Relaxed structures from a DFT study of Ta on Si's site at the C core of the basal 90° Shockley partial in SiC (P63mc)

They can include metastable forms and reference structures, such as a clean host or a free molecule. Learned potentials proposed many of the starting structures, and made any amorphous part.

The defect in the dipole's cell (C448Si447Ta, net moment 1 μB), relaxed in r2SCAN:
896
Lattice="19.5527 -20.1928 -1.5565 17.7566 20.1928 1.5522 0 0 12.3107" pbc="T T T"
Si 8.971 -2.383 -0.173
C 8.891 -5.504 -0.058
C 17.577 -17.966 -0.018
Si 19.369 -17.343 -0.016
C 19.455 -15.45 -0.015
Si 15.939 -14.795 -0.014
Si 21.244 -14.824 -0.017
C 15.97 -12.905 -0.013
C 21.284 -12.921 -0.016
Si 14.206 -12.275 -0.012
Si 19.513 -12.288 -0.014
Si 24.853 -12.307 -0.021
C 14.205 -10.402 -0.012
C 19.521 -10.395 -0.012
C 24.866 -10.395 -0.015
Si 12.43 -9.792 -0.013
Si 17.743 -9.765 -0.011
Si 23.084 -9.754 -0.013
Si 28.433 -9.758 -0.016
C 12.413 -7.918 -0.017
C 17.721 -7.873 -0.009
C 23.076 -7.843 -0.01
C 28.442 -7.829 -0.009
Si 8.884 -7.354 -0.032
Si 14.172 -7.283 -0.01
Si 19.49 -7.24 -0.009
Si 24.858 -7.197 -0.009
Si 30.234 -7.204 -0.018
C 14.132 -5.406 -0.007
C 19.437 -5.35 -0.007
C 24.829 -5.284 -0.004
C 30.259 -5.288 -0.022
Si 10.646 -4.887 -0.014
Si 5.409 -4.801 -0.014
Si 15.876 -4.748 -0.005
Si 21.202 -4.706 -0.008
Si 32.079 -4.689 -0.013
Si 26.618 -4.617 0.03
C 10.651 -3.055 -0.002
C 5.484 -2.884 -0.008
C 15.776 -2.857 0.002
C 21.086 -2.81 -0.011
C 32.16 -2.784 -0.019
Si 3.732 -2.272 0
Si 13.992 -2.254 0.006
Si 19.267 -2.197 -0.004
Si 24.641 -2.115 0.012
Si 30.372 -2.107 -0.031
C 3.877 -0.42 0.029
C 13.788 -0.366 0.029
C 19.057 -0.312 -0.001
C 36.002 -0.306 -0.011
C 26.562 -2.683 0.091
Si 11.994 0.23 0.074
Ta 5.912 0.134 0.243
Si 27.168 0.538 0.37
Si 9.415 0.199 1.231
C 8.093 -3.035 1.386
Si 25.078 0.535 1.404
C 8.966 2.093 1.418
C 20.228 -17.98 1.528
Si 22.038 -17.36 1.525
C 22.12 -15.464 1.524
C 16.806 -15.432 1.524
Si 18.584 -14.808 1.523
Si 23.92 -14.844 1.519
C 13.326 -12.883 1.527
C 18.623 -12.912 1.524
C 23.953 -12.933 1.521
Si 16.857 -12.281 1.525
Si 22.178 -12.293 1.523
C 11.549 -10.411 1.527
C 16.86 -10.398 1.526
C 22.191 -10.392 1.525
C 27.54 -10.406 1.522
Si 9.773 -9.808 1.525
Si 15.085 -9.777 1.527
Si 20.408 -9.761 1.527
Si 25.761 -9.752 1.524
C 9.766 -7.944 1.514
C 15.064 -7.894 1.527
C 20.391 -7.861 1.53
C 25.762 -7.83 1.529
Si 11.532 -7.328 1.527
Si 16.825 -7.257 1.53
Si 22.167 -7.224 1.529
Si 27.548 -7.186 1.534
C 6.259 -5.45 1.519
C 11.513 -5.468 1.531
C 16.774 -5.371 1.533
C 22.119 -5.33 1.531
C 27.556 -5.266 1.546
Si 8.038 -4.883 1.467
Si 13.245 -4.789 1.532
Si 18.528 -4.726 1.533
Si 23.892 -4.675 1.533
Si 29.383 -4.655 1.531
C 2.873 -2.89 1.549
C 13.173 -2.898 1.544
C 18.414 -2.833 1.535
C 23.775 -2.781 1.536
C 29.452 -2.758 1.531
Si 11.403 -2.314 1.532
Si 16.612 -2.217 1.543
Si 21.939 -2.174 1.533
Si 33.113 -2.174 1.524
C 21.693 -0.292 1.531
C 33.355 -0.281 1.498
Si 19.894 0.329 1.541
Si 35.156 0.335 1.52
Si 29.923 0.395 1.522
C 3.35 2.192 1.537
C 19.725 2.221 1.543
Si 5.186 2.795 1.526
Si 10.755 2.756 1.519
Si 16.155 2.822 1.547
Si 21.469 2.865 1.54
Si 31.856 2.894 1.541
C 5.249 4.707 1.538
C 10.691 4.661 1.532
C 16.069 4.712 1.543
C 21.396 4.75 1.545
C 31.92 4.78 1.541
Si 7.06 5.313 1.508
Si 12.472 5.316 1.541
Si 17.839 5.355 1.543
Si 28.425 5.458 1.547
C 7.079 7.235 1.527
C 12.445 7.227 1.541
C 17.799 7.25 1.543
C 23.119 7.283 1.547
C 28.426 7.322 1.542
Si 10.657 7.859 1.538
Si 16.013 7.869 1.543
Si 21.342 7.887 1.544
Si 26.651 7.916 1.548
C 10.659 9.776 1.542
C 16.006 9.764 1.543
C 21.329 9.766 1.542
C 26.644 9.777 1.539
Si 14.229 10.402 1.543
Si 19.558 10.396 1.543
Si 24.867 10.384 1.541
C 14.25 12.308 1.545
C 19.572 12.287 1.543
C 24.866 12.253 1.536
Si 16.038 12.928 1.545
Si 21.348 12.9 1.542
C 16.093 14.822 1.547
C 21.389 14.787 1.542
Si 17.888 15.446 1.546
Si 16.25 17.993 1.548
Si 6.401 -2.374 1.561
Si 27.659 -2.092 1.606
C 11.169 -0.423 1.595
C 1.317 -0.321 1.556
C 16.393 -0.331 1.56
Si 3.122 0.301 1.553
Si 14.572 0.284 1.585
C 14.384 2.178 1.552
C 30.081 2.288 1.557
C 24.91 2.387 1.551
Si 26.661 2.992 1.601
C 26.664 4.847 1.573
Si 23.147 5.404 1.551
C 17.999 17.343 1.55
C 28.153 -0.239 1.736
C 6.919 -0.548 1.919
C 8.37 -0.566 2.568
Si 8.847 -2.384 2.939
Si 8.885 -7.344 3.05
C 8.884 -5.484 3.029
Si 24.682 -2.119 3.044
C 24.409 -0.236 3.001
C 30.816 -0.249 3.013
Si 22.554 0.36 3.049
Si 32.559 0.361 3.049
Si 7.945 2.723 2.976
C 7.957 4.645 3.027
C 17.571 -17.964 3.062
Si 19.364 -17.34 3.063
C 19.451 -15.447 3.063
Si 15.949 -14.782 3.064
Si 21.241 -14.821 3.061
C 15.977 -12.897 3.065
C 21.282 -12.919 3.062
Si 14.209 -12.278 3.067
Si 19.511 -12.287 3.064
Si 24.855 -12.307 3.057
C 14.207 -10.405 3.067
C 19.52 -10.395 3.066
C 24.867 -10.396 3.063
Si 12.433 -9.796 3.065
Si 17.742 -9.767 3.067
Si 23.084 -9.754 3.064
Si 28.433 -9.758 3.064
C 12.419 -7.928 3.062
C 17.72 -7.874 3.069
C 23.076 -7.843 3.067
C 28.441 -7.829 3.073
Si 14.174 -7.285 3.065
Si 19.489 -7.241 3.069
Si 24.858 -7.198 3.068
Si 30.234 -7.204 3.075
C 14.135 -5.408 3.067
C 19.435 -5.352 3.072
C 24.831 -5.288 3.069
C 30.261 -5.288 3.083
Si 5.409 -4.823 3.071
Si 10.629 -4.843 3.057
Si 15.876 -4.747 3.073
Si 21.199 -4.707 3.07
Si 32.085 -4.697 3.072
Si 26.621 -4.62 3.075
C 10.601 -2.955 3.068
C 5.496 -2.945 3.084
C 15.773 -2.854 3.08
C 21.08 -2.815 3.071
C 32.179 -2.802 3.076
C 26.57 -2.687 3.078
Si 3.785 -2.251 3.074
Si 13.983 -2.249 3.09
Si 19.264 -2.199 3.075
Si 30.41 -2.111 3.068
C 3.987 -0.35 3.088
C 13.704 -0.367 3.145
C 19.047 -0.315 3.074
C 35.989 -0.303 3.074
Si 0.489 0.322 3.092
Si 17.248 0.311 3.087
C 6.071 2.148 3.07
C 11.666 2.119 3.09
C 17.072 2.204 3.083
C 22.354 2.247 3.081
C 32.708 2.255 3.074
C 27.525 2.378 3.147
Si 13.456 2.782 3.092
Si 18.826 2.843 3.08
Si 24.07 2.93 3.101
Si 34.483 2.871 3.072
Si 29.275 2.999 3.091
C 13.379 4.681 3.082
C 18.742 4.73 3.081
C 24.03 4.801 3.101
C 29.299 4.851 3.081
Si 9.761 5.282 3.065
Si 15.159 5.335 3.083
Si 20.501 5.374 3.082
Si 25.782 5.445 3.107
Si 31.07 5.436 3.08
C 9.76 7.211 3.075
C 15.123 7.239 3.082
C 20.463 7.263 3.082
C 25.77 7.311 3.091
Si 7.979 7.866 3.069
Si 13.334 7.861 3.082
Si 18.683 7.878 3.081
Si 23.994 7.904 3.086
Si 29.31 7.918 3.082
C 13.332 9.768 3.083
C 18.672 9.765 3.081
C 23.984 9.771 3.08
Si 11.553 10.421 3.081
Si 16.898 10.398 3.082
Si 22.212 10.391 3.081
C 11.568 12.345 3.084
C 16.917 12.295 3.083
C 22.218 12.271 3.08
Si 18.697 12.915 3.083
Si 23.991 12.87 3.075
Si 13.365 12.951 3.083
C 18.748 14.802 3.085
C 13.409 14.851 3.084
Si 20.531 15.418 3.089
Si 15.219 15.466 3.085
C 15.324 17.364 3.085
Si 18.899 17.975 3.095
Si 11.826 0.218 3.193
Si 5.784 0.265 3.189
Si 27.873 0.565 3.442
Si 8.373 0.208 4.338
C 8.065 -3.014 4.513
Si 29.966 0.541 4.47
C 8.802 2.081 4.508
C 20.228 -17.978 4.599
Si 22.034 -17.357 4.601
C 22.118 -15.462 4.598
C 16.803 -15.434 4.603
Si 18.583 -14.809 4.603
Si 23.917 -14.842 4.593
C 13.323 -12.89 4.606
C 18.623 -12.912 4.603
C 23.952 -12.932 4.595
Si 16.857 -12.281 4.605
Si 22.177 -12.292 4.6
C 11.551 -10.411 4.604
C 16.86 -10.397 4.606
C 22.191 -10.392 4.603
C 27.539 -10.407 4.599
Si 9.774 -9.811 4.601
Si 15.085 -9.775 4.606
Si 20.409 -9.76 4.605
Si 25.761 -9.751 4.602
C 9.767 -7.948 4.588
C 15.063 -7.891 4.606
C 20.393 -7.859 4.607
C 25.761 -7.828 4.607
Si 11.531 -7.327 4.594
Si 16.824 -7.256 4.608
Si 22.17 -7.222 4.607
Si 27.544 -7.177 4.612
C 6.259 -5.466 4.601
C 11.513 -5.465 4.59
C 16.773 -5.371 4.611
C 22.125 -5.324 4.608
C 27.533 -5.242 4.625
Si 8.024 -4.874 4.566
Si 13.253 -4.801 4.609
Si 18.527 -4.726 4.611
Si 23.903 -4.668 4.606
Si 29.337 -4.604 4.608
C 2.89 -2.865 4.615
C 13.19 -2.92 4.62
C 18.413 -2.834 4.614
C 23.809 -2.765 4.599
C 29.334 -2.63 4.603
Si 11.426 -2.37 4.638
Si 6.384 -2.299 4.616
Si 16.614 -2.217 4.62
Si 21.95 -2.172 4.603
Si 33.123 -2.174 4.607
C 1.359 -0.318 4.631
C 16.408 -0.331 4.626
C 21.693 -0.292 4.58
C 33.354 -0.282 4.604
Si 14.6 0.286 4.644
Si 19.892 0.328 4.603
Si 35.151 0.338 4.614
Si 25.118 0.387 4.6
C 3.367 2.191 4.624
C 14.4 2.18 4.625
C 19.721 2.22 4.617
C 24.957 2.285 4.632
C 30.139 2.391 4.62
Si 10.688 2.686 4.603
Si 5.199 2.794 4.625
Si 16.163 2.825 4.622
Si 21.462 2.865 4.617
Si 31.89 2.937 4.615
C 10.657 4.621 4.611
C 5.254 4.696 4.614
C 16.074 4.714 4.62
C 21.394 4.751 4.621
C 26.662 4.834 4.649
C 31.94 4.809 4.617
Si 7.064 5.298 4.587
Si 12.454 5.297 4.617
Si 17.842 5.356 4.62
Si 23.141 5.417 4.627
Si 28.426 5.447 4.63
C 7.08 7.226 4.604
C 12.437 7.216 4.618
C 17.8 7.251 4.62
C 23.115 7.291 4.624
C 28.426 7.316 4.623
Si 10.653 7.856 4.614
Si 16.015 7.87 4.62
Si 21.34 7.89 4.622
Si 26.651 7.914 4.627
C 10.658 9.774 4.618
C 16.007 9.765 4.62
C 21.328 9.767 4.62
C 26.644 9.774 4.617
Si 14.23 10.405 4.62
Si 19.557 10.395 4.621
Si 24.869 10.384 4.618
C 14.25 12.311 4.622
C 19.571 12.285 4.621
C 24.868 12.255 4.613
Si 16.039 12.929 4.622
Si 21.346 12.894 4.621
C 16.092 14.823 4.623
C 21.389 14.773 4.623
Si 17.887 15.448 4.625
C 17.995 17.346 4.631
Si 16.246 17.994 4.628
Si 27.378 -2.064 4.673
C 6.613 -0.401 4.708
Si 3.182 0.3 4.652
Si 26.668 2.973 4.675
C 11.033 -0.54 4.847
C 26.893 -0.232 4.798
C 9.499 -0.557 5.551
Si 8.98 -2.389 5.988
C 17.576 -17.965 6.136
Si 19.368 -17.341 6.139
C 19.454 -15.448 6.14
Si 15.939 -14.795 6.142
Si 21.242 -14.822 6.139
C 15.97 -12.905 6.143
C 21.283 -12.919 6.14
Si 14.206 -12.276 6.143
Si 19.512 -12.287 6.141
Si 24.853 -12.305 6.134
C 14.205 -10.402 6.144
C 19.521 -10.395 6.143
C 24.866 -10.395 6.14
Si 12.43 -9.792 6.144
Si 17.743 -9.765 6.144
Si 23.084 -9.754 6.142
Si 28.433 -9.758 6.139
C 12.413 -7.919 6.141
C 17.721 -7.873 6.146
C 23.076 -7.843 6.145
C 28.441 -7.83 6.146
Si 8.885 -7.357 6.125
Si 14.173 -7.284 6.146
Si 19.49 -7.24 6.146
Si 24.858 -7.196 6.146
Si 30.233 -7.204 6.137
C 8.892 -5.508 6.1
C 19.437 -5.35 6.149
C 30.258 -5.288 6.133
Si 10.648 -4.891 6.143
Si 5.408 -4.814 6.136
Si 21.202 -4.706 6.147
Si 32.078 -4.689 6.142
C 5.49 -2.928 6.137
C 21.086 -2.81 6.145
C 32.158 -2.784 6.136
Si 30.371 -2.107 6.125
C 24.233 -0.261 6.103
C 36.006 -0.304 6.142
C 30.637 -0.216 6.077
Si 22.489 0.351 6.13
Si 32.49 0.372 6.121
C 11.693 2.121 6.145
Si 7.955 2.727 6.091
C 7.959 4.649 6.125
Si 9.761 5.285 6.145
Si 7.978 7.866 6.146
C 14.133 -5.407 6.151
C 24.828 -5.284 6.152
Si 15.877 -4.749 6.152
Si 26.618 -4.617 6.186
C 10.658 -3.06 6.156
C 15.778 -2.858 6.16
C 26.562 -2.683 6.246
Si 13.995 -2.255 6.165
Si 3.789 -2.238 6.159
Si 19.267 -2.198 6.151
Si 24.641 -2.115 6.167
C 13.791 -0.367 6.188
C 4.054 -0.344 6.213
C 19.057 -0.312 6.154
Si 11.999 0.228 6.234
Si 0.494 0.323 6.156
Si 17.244 0.311 6.168
C 6.098 2.147 6.178
C 17.07 2.204 6.164
C 22.345 2.246 6.152
C 32.696 2.257 6.152
C 27.513 2.354 6.226
Si 13.469 2.795 6.155
Si 18.826 2.841 6.16
Si 24.065 2.934 6.154
Si 29.267 2.947 6.174
Si 34.478 2.869 6.154
C 13.384 4.689 6.156
C 18.742 4.729 6.16
C 24.028 4.803 6.159
C 29.293 4.82 6.168
Si 15.162 5.339 6.157
Si 20.501 5.373 6.161
Si 25.782 5.442 6.181
Si 31.063 5.425 6.158
C 9.76 7.213 6.152
C 15.125 7.24 6.158
C 20.464 7.262 6.161
C 25.77 7.31 6.168
Si 13.335 7.86 6.156
Si 18.684 7.878 6.16
Si 23.994 7.903 6.163
Si 29.311 7.919 6.16
C 13.334 9.766 6.157
C 18.672 9.764 6.16
C 23.984 9.769 6.158
Si 11.555 10.416 6.158
Si 16.898 10.398 6.16
Si 22.211 10.388 6.159
C 11.574 12.333 6.162
C 16.918 12.297 6.161
C 22.218 12.267 6.158
Si 13.368 12.948 6.163
Si 18.699 12.917 6.16
Si 23.992 12.863 6.155
C 13.415 14.848 6.166
C 18.752 14.807 6.162
Si 20.538 15.429 6.161
Si 15.221 15.465 6.164
C 15.329 17.363 6.166
Si 18.91 17.979 6.169
Si 5.935 0.25 6.278
Si 27.168 0.538 6.525
Si 9.421 0.207 7.365
C 8.071 -3.031 7.527
Si 8.03 -4.88 7.619
Si 25.078 0.535 7.559
C 8.973 2.099 7.568
C 20.228 -17.98 7.68
C 22.119 -15.464 7.679
C 16.806 -15.433 7.679
Si 18.584 -14.808 7.679
Si 23.919 -14.844 7.673
C 13.326 -12.883 7.683
C 18.623 -12.912 7.68
C 23.953 -12.933 7.674
Si 16.857 -12.282 7.681
Si 22.178 -12.293 7.678
C 11.549 -10.411 7.683
C 16.86 -10.398 7.682
C 22.191 -10.392 7.681
C 27.54 -10.405 7.677
Si 9.773 -9.809 7.681
Si 15.085 -9.777 7.683
Si 20.408 -9.761 7.682
Si 25.76 -9.752 7.679
C 9.766 -7.944 7.671
C 15.064 -7.894 7.683
C 20.391 -7.861 7.685
C 25.762 -7.83 7.684
Si 11.531 -7.327 7.685
Si 16.825 -7.257 7.686
Si 22.167 -7.224 7.685
Si 27.548 -7.186 7.689
C 6.256 -5.458 7.673
C 11.511 -5.466 7.691
C 16.774 -5.371 7.69
C 22.119 -5.33 7.687
C 27.556 -5.266 7.701
Si 13.244 -4.788 7.689
Si 18.528 -4.726 7.689
Si 23.892 -4.675 7.689
Si 29.383 -4.655 7.687
C 2.883 -2.873 7.687
C 13.171 -2.897 7.703
C 18.414 -2.833 7.691
C 23.775 -2.781 7.691
C 29.452 -2.758 7.687
Si 6.373 -2.356 7.676
Si 11.401 -2.311 7.69
Si 16.613 -2.216 7.7
Si 21.939 -2.174 7.689
Si 33.112 -2.173 7.678
C 1.334 -0.318 7.694
C 16.395 -0.331 7.716
C 21.693 -0.292 7.686
C 33.353 -0.281 7.65
Si 3.14 0.303 7.705
Si 14.575 0.285 7.743
Si 19.894 0.329 7.697
Si 35.152 0.337 7.671
Si 29.923 0.395 7.678
C 3.35 2.196 7.696
C 14.386 2.178 7.707
C 19.726 2.221 7.698
C 30.081 2.289 7.712
C 24.91 2.387 7.707
Si 5.179 2.809 7.689
Si 10.757 2.761 7.672
Si 16.156 2.822 7.702
Si 21.469 2.865 7.695
Si 31.856 2.894 7.697
C 5.247 4.706 7.685
C 10.691 4.663 7.687
C 16.07 4.713 7.698
C 21.396 4.75 7.7
C 26.665 4.847 7.728
C 31.92 4.78 7.697
Si 7.056 5.313 7.662
Si 12.472 5.317 7.695
Si 17.839 5.355 7.698
Si 23.147 5.404 7.706
Si 28.426 5.458 7.703
C 7.078 7.234 7.681
C 12.445 7.228 7.696
C 17.799 7.25 7.698
C 23.119 7.283 7.703
C 28.426 7.322 7.698
Si 10.656 7.856 7.693
Si 16.014 7.87 7.698
Si 21.342 7.886 7.7
Si 26.651 7.915 7.704
C 10.658 9.774 7.696
C 16.007 9.765 7.698
C 21.329 9.764 7.698
C 26.644 9.775 7.695
Si 14.229 10.402 7.698
Si 19.558 10.395 7.698
Si 24.868 10.382 7.697
C 24.867 12.249 7.692
C 14.251 12.309 7.7
C 19.572 12.286 7.698
Si 16.039 12.929 7.7
Si 21.347 12.897 7.696
C 16.093 14.823 7.702
C 21.389 14.779 7.696
Si 17.889 15.448 7.701
C 18 17.345 7.704
Si 16.251 17.994 7.702
Si 27.659 -2.092 7.762
C 11.168 -0.42 7.76
Si 26.661 2.992 7.757
C 6.754 -0.52 7.885
C 28.153 -0.239 7.892
C 8.281 -0.525 8.616
Si 8.808 -2.355 9.066
Si 7.946 2.727 9.121
C 17.572 -17.965 9.216
Si 19.365 -17.343 9.218
C 19.452 -15.449 9.218
Si 15.949 -14.782 9.22
Si 21.242 -14.822 9.217
C 15.977 -12.897 9.221
C 21.282 -12.919 9.217
Si 14.209 -12.278 9.223
Si 19.511 -12.288 9.219
Si 24.855 -12.308 9.212
C 14.207 -10.405 9.223
C 19.52 -10.395 9.221
C 24.867 -10.396 9.218
Si 12.433 -9.796 9.221
Si 17.742 -9.767 9.222
Si 23.085 -9.755 9.22
Si 28.433 -9.757 9.219
C 12.419 -7.927 9.218
C 17.72 -7.874 9.224
C 23.076 -7.844 9.223
C 28.441 -7.829 9.228
Si 8.883 -7.34 9.205
Si 14.175 -7.284 9.221
Si 19.489 -7.241 9.224
Si 24.858 -7.198 9.223
Si 30.234 -7.205 9.23
C 8.878 -5.479 9.182
C 14.135 -5.407 9.223
C 19.435 -5.352 9.227
C 24.831 -5.288 9.224
C 30.261 -5.288 9.238
Si 5.405 -4.82 9.218
Si 10.619 -4.832 9.21
Si 15.876 -4.746 9.229
Si 21.2 -4.707 9.226
Si 32.086 -4.697 9.228
Si 26.621 -4.62 9.23
C 5.487 -2.942 9.22
C 10.575 -2.936 9.218
C 15.773 -2.853 9.236
C 21.081 -2.815 9.227
C 32.179 -2.802 9.231
C 26.57 -2.687 9.233
Si 3.775 -2.251 9.225
Si 13.982 -2.247 9.246
Si 19.265 -2.199 9.231
Si 24.682 -2.119 9.199
Si 30.41 -2.111 9.223
C 3.956 -0.352 9.243
C 19.048 -0.315 9.229
C 35.985 -0.303 9.219
C 24.409 -0.236 9.156
C 30.816 -0.249 9.168
Si 0.482 0.321 9.231
Si 5.748 0.257 9.244
Si 17.25 0.312 9.243
Si 22.554 0.36 9.205
Si 32.559 0.361 9.204
C 6.068 2.142 9.206
C 11.669 2.123 9.243
C 17.072 2.205 9.239
C 22.354 2.247 9.237
C 32.708 2.255 9.229
Si 2.486 2.832 9.24
Si 13.458 2.784 9.246
Si 18.826 2.844 9.235
Si 34.483 2.87 9.227
Si 29.276 2.999 9.247
C 7.956 4.648 9.18
C 13.38 4.683 9.236
C 18.742 4.731 9.236
C 29.299 4.851 9.237
Si 9.762 5.283 9.22
Si 15.159 5.336 9.238
Si 20.501 5.374 9.238
Si 31.07 5.436 9.236
C 9.76 7.212 9.23
C 15.123 7.239 9.237
C 20.463 7.262 9.238
C 25.77 7.311 9.247
Si 7.979 7.867 9.224
Si 13.335 7.862 9.236
Si 18.684 7.878 9.237
Si 23.994 7.903 9.242
Si 29.31 7.918 9.238
C 13.332 9.768 9.237
C 18.672 9.764 9.237
C 23.984 9.77 9.236
Si 11.553 10.421 9.235
Si 16.898 10.398 9.237
Si 22.211 10.389 9.236
C 11.568 12.345 9.239
C 16.918 12.296 9.238
C 22.217 12.268 9.234
Si 18.698 12.916 9.238
Si 23.99 12.866 9.23
Si 13.365 12.951 9.238
C 18.751 14.805 9.238
C 13.409 14.851 9.238
Si 20.536 15.425 9.236
Si 15.218 15.466 9.239
C 15.322 17.364 9.238
Si 18.905 17.978 9.242
C 13.705 -0.365 9.301
C 27.525 2.378 9.303
Si 24.07 2.93 9.256
C 24.03 4.801 9.256
Si 25.782 5.445 9.262
Si 11.828 0.223 9.351
Si 27.873 0.565 9.598
Si 8.347 0.229 10.438
Si 29.967 0.54 10.626
C 9.767 -7.945 10.742
Si 11.53 -7.323 10.748
C 11.508 -5.458 10.742
Si 8.021 -4.865 10.718
C 8.054 -3.001 10.661
Si 6.37 -2.299 10.743
C 6.583 -0.408 10.73
C 21.694 -0.292 10.736
C 8.807 2.09 10.65
Si 7.067 5.301 10.743
C 20.228 -17.982 10.755
Si 22.036 -17.361 10.756
C 22.12 -15.464 10.753
C 16.804 -15.435 10.758
Si 18.584 -14.81 10.758
Si 23.921 -14.847 10.75
C 13.322 -12.89 10.761
C 18.623 -12.913 10.759
C 23.954 -12.935 10.751
Si 16.857 -12.281 10.76
Si 22.179 -12.294 10.755
C 11.55 -10.411 10.76
C 16.86 -10.398 10.762
C 22.191 -10.393 10.759
C 27.54 -10.406 10.754
Si 9.774 -9.809 10.755
Si 15.085 -9.775 10.761
Si 20.41 -9.76 10.76
Si 25.761 -9.751 10.758
C 15.063 -7.891 10.761
C 20.393 -7.859 10.762
C 25.761 -7.828 10.762
Si 16.825 -7.256 10.763
Si 22.17 -7.222 10.762
Si 27.544 -7.177 10.768
C 6.255 -5.452 10.757
C 16.773 -5.371 10.766
C 22.125 -5.324 10.764
C 27.533 -5.242 10.78
Si 13.249 -4.798 10.762
Si 18.527 -4.726 10.766
Si 23.903 -4.668 10.762
Si 29.337 -4.604 10.763
C 2.873 -2.889 10.756
C 13.181 -2.917 10.773
C 18.413 -2.833 10.77
C 23.809 -2.765 10.754
C 29.335 -2.63 10.759
Si 11.413 -2.362 10.788
Si 16.614 -2.217 10.775
Si 21.95 -2.172 10.759
Si 33.124 -2.174 10.761
Si 27.379 -2.064 10.828
C 1.322 -0.322 10.769
C 16.409 -0.331 10.781
C 33.355 -0.283 10.759
Si 3.131 0.291 10.79
Si 14.601 0.288 10.799
Si 19.893 0.328 10.758
Si 35.153 0.336 10.767
Si 25.118 0.387 10.755
C 3.369 2.184 10.781
C 14.401 2.181 10.781
C 19.721 2.22 10.773
C 24.957 2.285 10.788
C 30.139 2.391 10.775
Si 10.69 2.689 10.753
Si 5.211 2.791 10.773
Si 16.164 2.825 10.778
Si 21.462 2.865 10.773
Si 31.89 2.936 10.77
Si 26.668 2.973 10.83
C 10.66 4.625 10.766
C 5.256 4.698 10.763
C 16.074 4.715 10.776
C 21.394 4.751 10.776
C 26.662 4.834 10.804
C 31.94 4.809 10.772
Si 12.456 5.298 10.771
Si 17.842 5.357 10.776
Si 23.141 5.417 10.783
Si 28.425 5.447 10.786
C 7.082 7.228 10.759
C 12.438 7.218 10.773
C 17.8 7.252 10.776
C 23.115 7.291 10.78
C 28.426 7.316 10.779
Si 10.656 7.86 10.769
Si 16.015 7.87 10.775
Si 21.34 7.89 10.777
Si 26.651 7.914 10.782
C 10.659 9.777 10.773
C 16.007 9.765 10.775
C 21.327 9.767 10.776
C 26.643 9.775 10.773
Si 14.229 10.405 10.775
Si 19.556 10.395 10.776
Si 24.868 10.386 10.774
C 14.25 12.311 10.777
C 19.57 12.284 10.776
C 24.866 12.258 10.771
Si 16.038 12.929 10.777
Si 21.346 12.894 10.773
C 16.092 14.823 10.777
C 21.387 14.772 10.772
Si 17.886 15.448 10.777
C 17.994 17.345 10.778
Si 16.245 17.994 10.778
C 11.021 -0.532 10.998
C 26.892 -0.232 10.954
C 9.469 -0.552 11.681
C 30.639 -0.216 12.233
Si 7.974 2.755 12.236
C 24.233 -0.261 12.259
Si 0.489 0.318 12.314
Si 17.244 0.311 12.323
Si 22.489 0.351 12.285
Si 32.493 0.371 12.277
C 11.691 2.122 12.299
C 6.145 2.226 12.32
C 17.069 2.204 12.319
C 22.345 2.246 12.307
C 32.697 2.256 12.308
Si 13.467 2.795 12.31
Si 18.826 2.841 12.315
Si 24.065 2.934 12.31
Si 29.267 2.947 12.33
Si 34.48 2.867 12.309
C 7.977 4.67 12.28
C 13.384 4.689 12.312
C 18.742 4.729 12.315
C 24.028 4.803 12.314
C 29.293 4.82 12.323
Si 9.769 5.296 12.3
Si 15.162 5.339 12.312
Si 20.501 5.373 12.316
Si 25.782 5.443 12.336
Si 31.063 5.425 12.313
C 9.766 7.221 12.307
C 15.125 7.24 12.313
C 20.464 7.262 12.316
C 25.769 7.31 12.323
Si 7.98 7.867 12.302
Si 13.335 7.86 12.311
Si 18.683 7.878 12.315
Si 23.994 7.903 12.319
Si 29.31 7.919 12.315
C 13.334 9.766 12.313
C 18.672 9.765 12.315
C 23.983 9.771 12.314
Si 11.556 10.416 12.313
Si 16.897 10.398 12.315
Si 22.211 10.39 12.314
C 11.574 12.333 12.317
C 16.916 12.295 12.316
C 22.217 12.271 12.313
Si 13.368 12.949 12.318
Si 18.696 12.915 12.315
Si 23.99 12.87 12.311
C 13.415 14.848 12.321
C 18.747 14.802 12.316
Si 20.531 15.418 12.309
Si 15.222 15.465 12.318
C 15.33 17.363 12.32
Si 18.899 17.975 12.317
C 27.513 2.354 12.382
